{"compound": "gaseous TaF4(NHtBu)⁻", "system": "doublet, anion of: (tert-butylamido)tetrafluorotantalum", "method": "ωB97X-D3(BJ)", "shortest Ta-F distance (center to ligand) [Å]": 1.927, "longest Ta-F distance (center to ligand) [Å]": 2.007, "Ta-N distance [Å]": 1.987, "smallest F-Ta-F angle [degrees]": 87, "largest F-Ta-F angle [degrees]": 175, "smallest F-Ta-N angle [degrees]": 83}